Calculated properties

- Ag3Ni2RhO6 (space group C2/m): HSE06 computed gap of one spin 2.84 eV